| Compound | Space group | Case | Method | WF [eV] |
|---|---|---|---|---|
| ordered SrNi$_2$Ge$_{0.5}$Si$_{0.5}$(10$\bar{1}$0) surface | P$\bar{3}$m1, trigonal | 3.5 Å thick | PBEsol | 3.73 |